Computed values

r²SCAN run on H interstitial in 4:1:1 (In:Ga:Zn) amorphous In-Ga-Zn oxide, charge -1, with H bonded to In at 1.89 Å, Zn at 2.01 Å, In at 2.04 Å, and 2.52 Å from the nearest O (remark: a learned potential made the glass; this method's wavenumbers just missed their lab check) finished: highest harmonic wavenumber of H = 1328 cm-1, Bader charge of H = -0.45 e
r²SCAN run on interstitial H in amorphous In-Zn-O with an In/Zn atomic ratio of 2/1, charge -1, with H bonded to In at 1.84 Å, In at 1.96 Å, and 2.72 Å from the nearest O (remark: a learned potential made the glass; this method's wavenumbers just missed their lab check) finished: highest harmonic wavenumber of H = 1552 cm-1, Bader charge of H = -0.44 e
r²SCAN run on one H atom captured in an O vacancy in a-InGaZnO_x (In:Ga:Zn = 10:1:1), charge -1, with H bonded to In at 1.74 Å, and 2.74 Å from the nearest O (remark: a learned potential made the glass; this method's wavenumbers just missed their lab check) finished: highest harmonic wavenumber of H = 1728 cm-1, Bader charge of H = -0.37 e
r²SCAN run on an O vacancy holding one H in amorphous In-Ga-Zn oxide (In:Ga:Zn = 3:1:2), charge -1, with H bonded to In at 1.85 Å, In at 1.93 Å, and 2.67 Å from the nearest O (remark: a learned potential made the glass; this method's wavenumbers just missed their lab check) finished: highest harmonic wavenumber of H = 1510 cm-1, Bader charge of H = -0.45 e
r²SCAN run on one H atom captured in an O vacancy in a-InSnZnO_x (In:Sn:Zn = 3:1:2), charge -1, with H bonded to Zn at 1.69 Å, In at 1.91 Å, and 2.44 Å from the nearest O (remark: a learned potential made the glass; this method's wavenumbers just missed their lab check) finished: highest harmonic wavenumber of H = 1418 cm-1, Bader charge of H = -0.47 e
r²SCAN run on H-occupied O vacancy in amorphous In-Zn oxide with In:Zn = 1:2, charge +1, with H bonded to Zn at 1.69 Å, In at 2.08 Å, Zn at 2.16 Å, and 2.63 Å from the nearest O (remark: a learned potential made the glass; this method's wavenumbers just missed their lab check) finished: highest harmonic wavenumber of H = 1403 cm-1, Bader charge of H = -0.50 e
r²SCAN run on an O vacancy holding one H in amorphous Ga2O3, charge +1, with H bonded to Ga at 1.62 Å, Ga at 1.92 Å, and 2.38 Å from the nearest O (remark: a learned potential made the glass; this method's wavenumbers just missed their lab check) finished: highest harmonic wavenumber of H = 1666 cm-1, Bader charge of H = -0.46 e
r²SCAN run on substitutional H on an O site (H_O) in low-density amorphous InGaZnO4 (5.24 g/cm³), charge +1, with H bonded to Zn at 1.65 Å, In at 1.83 Å, and 2.75 Å from the nearest O (remark: a learned potential made the glass; this method's wavenumbers just missed their lab check) finished: highest harmonic wavenumber of H = 1677 cm-1, Bader charge of H = -0.39 e
r²SCAN run on one H atom captured in an O vacancy in a-InGaZnO_x (In:Ga:Zn = 4:2:3), charge +1, with H bonded to Ga at 1.58 Å, In at 2.41 Å, and 2.64 Å from the nearest O (remark: a learned potential made the glass; this method's wavenumbers just missed their lab check) finished: highest harmonic wavenumber of H = 1812 cm-1, Bader charge of H = -0.41 e
r²SCAN run on one H atom captured in an O vacancy in a-InGaZnO_x (In:Ga:Zn = 1:1:2), charge -1, with H bonded to Ga at 1.69 Å, Zn at 1.72 Å, and 2.44 Å from the nearest O (remark: a learned potential made the glass; this method's wavenumbers just missed their lab check) finished: highest harmonic wavenumber of H = 1592 cm-1, Bader charge of H = -0.46 e
r²SCAN run on interstitial H in non-crystalline In2O3, charge -1, with H bonded to In at 1.75 Å, In at 2.08 Å, and 2.59 Å from the nearest O (remark: a learned potential made the glass; this method's wavenumbers just missed their lab check) finished: highest harmonic wavenumber of H = 1694 cm-1, Bader charge of H = -0.39 e
r²SCAN run on interstitial H in amorphous In-Ga-O with an In/Ga atomic ratio of 1/5, charge -1, with H bonded to Ga at 1.53 Å, and 2.38 Å from the nearest O (remark: a learned potential made the glass; this method's wavenumbers just missed their lab check) finished: highest harmonic wavenumber of H = 2076 cm-1, Bader charge of H = -0.35 e
r²SCAN run on one H atom captured in an O vacancy in a-InGaZnO_x (In:Ga:Zn = 1:1:4), charge +1, with H bonded to Ga at 1.74 Å, Zn at 1.77 Å, and 2.52 Å from the nearest O (remark: a learned potential made the glass; this method's wavenumbers just missed their lab check) finished: highest harmonic wavenumber of H = 1328 cm-1, Bader charge of H = -0.48 e
r²SCAN run on an O vacancy holding one H in amorphous In-Ga-Zn oxide (In:Ga:Zn = 1:3:2), charge +1, with H bonded to Ga at 1.67 Å, Ga at 1.72 Å, and 2.69 Å from the nearest O (remark: a learned potential made the glass; this method's wavenumbers just missed their lab check) finished: highest harmonic wavenumber of H = 1617 cm-1, Bader charge of H = -0.46 e
r²SCAN run on O vacancy holding one H in amorphous In-Ga-Sn-Zn oxide (In:Ga:Sn:Zn = 2:1:1:2), charge +1, with H bonded to Ga at 1.61 Å, In at 2.13 Å, and 2.59 Å from the nearest O (remark: a learned potential made the glass; this method's wavenumbers just missed their lab check) finished: highest harmonic wavenumber of H = 1676 cm-1, Bader charge of H = -0.45 e
r²SCAN run on an O vacancy holding one H in amorphous In-Ga-Zn oxide (In:Ga:Zn = 1:3:6), charge +1, with H bonded to Ga at 1.59 Å, Zn at 2.05 Å, and 2.51 Å from the nearest O (remark: a learned potential made the glass; this method's wavenumbers just missed their lab check) finished: highest harmonic wavenumber of H = 1786 cm-1, Bader charge of H = -0.45 e
r²SCAN run on one H atom captured in an O vacancy in a-InGaZnO_x (In:Ga:Zn = 5:1:6), charge -1, with H bonded to Zn at 1.66 Å, Zn at 1.71 Å, and 2.60 Å from the nearest O (remark: a learned potential made the glass; this method's wavenumbers just missed their lab check) finished: highest harmonic wavenumber of H = 1648 cm-1, Bader charge of H = -0.47 e
r²SCAN run on H-occupied O vacancy in amorphous In-Ga oxide with In:Ga = 1:1, charge -1, with H bonded to Ga at 1.60 Å, Ga at 1.97 Å, and 2.47 Å from the nearest O (remark: a learned potential made the glass; this method's wavenumbers just missed their lab check) finished: highest harmonic wavenumber of H = 1762 cm-1, Bader charge of H = -0.48 e
r²SCAN run on interstitial H in amorphous Ga-Zn-O with an Ga/Zn atomic ratio of 2/1, charge -1, with H bonded to Zn at 1.65 Å, Zn at 1.93 Å, and 2.60 Å from the nearest O (remark: a learned potential made the glass; this method's wavenumbers just missed their lab check) finished: highest harmonic wavenumber of H = 1415 cm-1, Bader charge of H = -0.44 e
r²SCAN run on H-occupied O vacancy in amorphous In-Sn oxide with In:Sn = 9:1, charge +1, with H bonded to Sn at 2.07 Å, In at 2.10 Å, In at 2.22 Å, and 2.69 Å from the nearest O (remark: a learned potential made the glass; this method's wavenumbers just missed their lab check) finished: highest harmonic wavenumber of H = 1056 cm-1, Bader charge of H = -0.51 e
r²SCAN run on H interstitial in 3:2:1 (In:Ga:Zn) amorphous In-Ga-Zn oxide, charge -1, with H bonded to In at 1.75 Å, and 2.40 Å from the nearest O (remark: a learned potential made the glass; this method's wavenumbers just missed their lab check) finished: highest harmonic wavenumber of H = 1621 cm-1, Bader charge of H = -0.39 e
r²SCAN run on H interstitial in 1:4:1 (In:Ga:Zn) amorphous In-Ga-Zn oxide, charge -1, with H bonded to In at 1.85 Å, Ga at 1.86 Å, and 2.35 Å from the nearest O (remark: a learned potential made the glass; this method's wavenumbers just missed their lab check) finished: highest harmonic wavenumber of H = 1532 cm-1, Bader charge of H = -0.48 e
r²SCAN run on interstitial H in amorphous In-Ga oxide (In:Ga = 2:1), charge -1, with H bonded to In at 1.78 Å, In at 2.00 Å, and 2.22 Å from the nearest O (remark: a learned potential made the glass; this method's wavenumbers just missed their lab check) finished: highest harmonic wavenumber of H = 1627 cm-1, Bader charge of H = -0.41 e
r²SCAN run on one H atom captured in an O vacancy in a-InSnZnO_x (In:Sn:Zn = 1:1:1), charge -1, with H bonded to In at 1.82 Å, In at 2.31 Å, and 2.55 Å from the nearest O (remark: a learned potential made the glass; this method's wavenumbers just missed their lab check) finished: highest harmonic wavenumber of H = 1511 cm-1, Bader charge of H = -0.44 e